First-principles data

| Crystal | Symmetry | Case | Functional | Remark | Result |
|---|---|---|---|---|---|
| gaseous SnCp | - | name: (cyclopentadienyl)tin | binary-encounter-Bethe (BEB) theory on Hartree-Fock orbitals with an ωB97M-V threshold | not checked against measurements | total ionization cross section at an incident electron energy of 8 eV 0.853 Å²; total ionization cross section at an incident electron energy of 10 eV 2.02 Å²; total ionization cross section at an incident electron energy of 12 eV 3.45 Å²; total ionization cross section at an incident electron energy of 15 eV 5.42 Å²; total ionization cross section at an incident electron energy of 20 eV 8.67 Å²; total ionization cross section at an incident electron energy of 30 eV 13.0 Å² |
| extra Mo atom in porous organosilicate glass (SiCOH) with two methyl groups to three Si | - | charge state +1, EF at midgap, averaged over the lowest-energy site of each cell | PBEsol on r2SCAN geometries | not checked against measurements; the glass is a bond-switching model | formation energy with μ_Mo = E(bulk Mo) 5.15 eV; solution energy relative to a free Mo atom -1.97 eV |
| (10-15) boundary between twin-related grains of WC-type MoP | - | - | LAK + Landauer transport | the same calculation in r2SCAN missed its lab check on pure metals' clean boundaries; a lower structure may exist | AR 1.85 fΩ m²; average electron reflection coefficient 57.1 %; specific Landauer conductance (per unit area) 0.3086 ×10¹⁵ S/m² |
| otherwise hydrogen-terminated Si(001) 2x1 surface with rebonded SB-type steps | - | reaction SiH2Cl2(g) → SiH2Cl* + Cl* (dissociative adsorption) at the two atoms of the upper terrace's last dimer (bare Si and bare Si), cell cross-section 4.73 nm² parallel to the surface | r2SCAN+rVV10 | - | d(Si–Si) at the TS (bond formed) 3.08 Å; d(Cl–Si) at the TS (bond formed) 2.44 Å; d(Si–Cl) at the TS (bond cleaved) 2.16 Å; lower bound on ν‡ (imaginary mode, absolute value) 59 cm^-1 |
| aqueous [YF(OH)(H2O)6]⁺ | - | dodecahedral, singlet | B3LYP-D4/C-PCM with no outer waters | - | O-H bond distance (most positive H) 0.970 Å; zero-point energy correction 409.8 kJ mol⁻¹; co-ordination number of the yttrium centre 8 |
| amorphous InGaZnO4 with a low mass density of 5.53 g cm⁻³ | - | H atom (neighbours In at 1.91 Å (which has 5 O), In at 1.96 Å (5 O); nearest O at 2.85 and 2.86 Å) at an O vacancy holding one H (charge +1; as H on metal; the missing O was bonded to 2 In and 1 Zn; nearest metals In at 2.1 Å, In at 2.1 Å, Zn at 2.7 Å, Zn at 3.6 Å and Zn at 3.6 Å) | LAK on r2SCAN geometries | such values missed their lab check, which had only other elements; a learned potential made the glass | NQCC C_Q for ²H 0.061 MHz; asymmetry parameter of the nuclear quadrupole interaction 0.13 |
| the gas-phase dissociation HfFCl3 → HfCl3 + F | - | - | B2GP-PLYP-D3(BJ)//ωB97X-D3(BJ) | not checked against measurements | ΔE_diss(0 K) 6.85 eV |
| surface reaction TiF4(ads) + SiCl3(ads) → TiF3(ads) + SiCl3F(ads) on Si-terminated C54 TiSi2(111) | - | - | optB88-vdW//rev-vdW-DF2 | this method puts whole depositions too far uphill | reaction energy relative to isolated adsorbed species, without coadsorbate interactions 0.14 eV |
| polar orthorhombic (Pca21) HfO2 with Sc on 12.5% of the cation sites and compensating vacancies on 3.12% of the O sites | - | stress-free, one quasi-random Hf28Sc4O62 cell, uniform polarization reversal through the tetragonal structure | r2SCAN | not checked against measurements | ferroelectric switching barrier 60.3 meV per formula unit; reaction energy of polarization switching, E_final − E_initial, without dopant rearrangement 23.0 meV per formula unit; spontaneous polarisation along c, taken as half the switched charge 42.2 μC/cm2 |
| gas-phase dissociative electron attachment e⁻ + SeMe(vinyl) → SeMe⁻ + C2H3 | - | - | ωB97M-V//ωB97X-D3(BJ) | not checked against measurements | thermodynamic threshold (T = 0 K) 1.42 eV |
| β-Ga2O3:Ta (C2/m, [Ta] = 9.5×10²⁰ cm⁻³, on 2.5% of Ga sites) | - | charge-neutral periodic doping, site bonded to 6 oxygen atoms, cell fixed to the undoped r2SCAN lattice, no spin-orbit interaction | r2SCAN | not checked against measurements | Fermi energy measured from the bottom of the conduction band for rigid filling of the undoped host bands with as many electrons 1.043 eV; Fermi-level density of states N(EF) for the same number of electrons in rigid host bands 1.7e+21 per eV per cm³ |
| AlSb | - | hydrogen in an interstitial position, -1 charge state, 1 × 10²⁰ defects per cm³, excluding phonon scattering by free carriers | HSE06 (partly with r2SCAN force constants) + T-matrix and Boltzmann transport | the same calculation in r2SCAN missed its lab check on dopants that give free carriers; the defect's scattering is probably a little low; rough, as an atom is too loosely held to be harmonic | phonon thermal conductivity at room temperature with mean free paths limited to 20 nm by boundary scattering 4.52 W/mK; phonon thermal conductivity at room temperature with mean free paths limited to 100 nm by boundary scattering 9.17 W/mK; phonon thermal conductivity at room temperature with mean free paths limited to 1000 nm by boundary scattering 16.8 W/mK |
| single K atom on freestanding pristine monolayer 1H-WSe2 | - | relaxed adsorption geometry | r2SCAN+rVV10 | - | Bader charge of K 0.89 e; nearest-neighbor K–Se distance 3.20 Å |
| non-polar Pbcn phase of Hf0.5Zr0.5O2 with 3.12% of the cations replaced by Lu and 3.12% by Ta | - | fully relaxed, single Hf15Zr15LuTaO64 SQS | r2SCAN | not checked against measurements | minimum pseudocubic lattice parameter 4.946 Å; intermediate pseudocubic lattice parameter 5.230 Å; max(apc, bpc, cpc) 5.736 Å |
| reaction ZnFBr(g) → ZnBr(g) + F(g) | - | - | r2SCAN-D4//ωB97X-D3(BJ) | not checked against measurements | ΔE_diss(0 K) 5.08 eV |
| clean Mo(110) | - | O atom (bonded to H and C, and to 2 Mo of the surface) of intact adsorbed EtOH, surface concentration Γ = 0.89 nm⁻² | PBEsol ΔSCF on r2SCAN+rVV10 geometries | not checked against measurements | core-level O 1s binding-energy shift (relative to O bonded to H and C in gaseous EtOH, after adding the adsorbate-free surface's work function) -0.27 eV |
| low-k organosilicate glass (SiCOH) with a 2:3 CH3:Si ratio (Si27C18O45H54 supercell) | - | one Xe atom, static geometry at the minimum-energy site of one simulation cell, centre 3.21 Å from the closest atom of the guest-free glass, closest contact Xe···H = 3.30 Å | r2SCAN+rVV10 | the glass is a bond-switching model | highest harmonic frequency from the guest-only partial Hessian 30 cm^-1; harmonic wavenumber ν̃ of the 2nd highest guest mode in a rigid glass matrix 30 cm^-1; 3rd largest harmonic wavenumber of the guest species with the host immobilized 20 cm^-1 |
| ordered Hf0.5Zr0.5O2 | Pc | copper dopant on a hafnium site, N↑ − N↓ equivalent to 4 μB at q = +1 and 3 μB at q = 0 | HSE06 + one-dimensional multiphonon theory | one charge is never the lowest (negative U); the same atoms are lower as another defect; the spin is unsure; the host also self-traps holes; from an extrapolated curve; such values missed their lab check badly, and real capture can be far faster | direct multiphonon hole capture cross-section at room temperature, charge state 0 3.9e-16 cm²; direct multiphonon hole capture cross-section at 150 K, charge state 0 3.5e-16 cm²; direct multiphonon hole capture cross-section at 450 K, charge state 0 4.2e-16 cm²; direct multiphonon hole capture coefficient at room temperature for the defect in charge state 0 2.9e-09 cm³/s; apparent activation energy Eσ for hole capture at charge 0, from the cross-section near 300 K 0.01 eV |
| NbF5 + SiH2Cl2 → NbHF4 + SiHCl2F (gas-phase ligand exchange) | - | - | transition-state theory with Eckart tunneling on r2SCAN-D4//ωB97X-D3(BJ) | not checked against measurements | log10 k_HPL at 100 °C (k in cm³/molecule/s) -23.2; log10 k_HPL at 200 °C (k in cm³/molecule/s) -21.5; log10 k_HPL at 300 °C (k in cm³/molecule/s) -20.3; log10 k_HPL at 400 °C (k in cm³/molecule/s) -19.4 |
| Ir(111) with an adlayer of P atoms | - | 1.03 nm² of surface per periodic cell | RPBE//rev-vdW-DF2 | - | average formation energy per adsorbate at a coverage of 1.0 nm⁻², relative to gas-phase PH3 and H2 -1.91 eV; average formation energy per adsorbate at a coverage of 3.9 nm⁻², relative to gas-phase PH3 and H2 -1.83 eV; average formation energy per adsorbate at a coverage of 5.8 nm⁻², relative to gas-phase PH3 and H2 -1.67 eV; average formation energy per adsorbate at a coverage of 7.8 nm⁻², relative to gas-phase PH3 and H2 -1.47 eV; average formation energy per adsorbate at a coverage of 9.7 nm⁻², relative to gas-phase PH3 and H2 -1.21 eV; average formation energy per adsorbate at a coverage of 11.6 nm⁻², relative to gas-phase PH3 and H2 -0.91 eV |
| AlP | F-43m | Sb substituting for Al at an intrinsic stacking fault (ISF) on (111), 0 charge state, referenced to the corresponding site in the bulk | r2SCAN (VASP) | not checked against measurements | E_seg (hexagonal stacking, 0.4 Å from the fault midplane toward the cation face) -0.219 eV; site energy at 2.8 Å from the fault center toward the anion face (hexagonal stacking) -0.044 eV; segregation energy in a cubic-stacked layer 3.6 Å from the fault centre towards the cation face -0.142 eV; site energy at 5.9 Å from the fault center toward the anion face (cubic stacking) 0.000 eV; segregation energy in a cubic-stacked layer 9.9 Å from the fault centre towards the cation face 0.000 eV |
| SiO2(101) (α-cristobalite) with a surface hydroxyl density of 4.9 nm⁻² in the form of single silanols | - | etch step (*O)3SiF + H2O(g) → (*O)2SiF(OH) + *OH (H2O breaking the Si-O back bond), simulation cell with a 1.63 nm² cross-section parallel to the surface | r2SCAN+rVV10 | - | ZPVE correction to the activation barrier from the adsorbed state -0.10 eV; zero-point vibrational energy correction to the TS energy, with separated reactants as the zero of energy 0.00 eV; ΔZPE_ads (before reaction) 0.1 eV; zero-point energy correction to the reaction energy, from separated reactants to product 0.10 eV |
| Ge-substituted Pca2₁ Hf0.5Zr0.5O2, 9.38% of cation sites | - | fully relaxed, one Zr15Hf14Ge3O64 SQS, uniform switching through the tetragonal P4_2/nmc structure | r2SCAN+rVV10 | - | transition-state cell volume normalized per cation site 33.53 Å^3; calculated band gap Eg (at the transition state) 4.59 eV |
| bare Cu(111) | - | surface Cu atom (bonded to 9 Cu, and to Br and Ti of the adsorbate; 0.1 Å above the adsorbate-free surface's top heavy atom; one of 2 alike) beside intact adsorbed TiBr4, coverage 1.14 per nm² | r2SCAN on r2SCAN+rVV10 geometries | - | ground-state q_Bader(Cu) 0.09 e; Bader charge of Cu with the core hole (hole charge included) 0.60 e |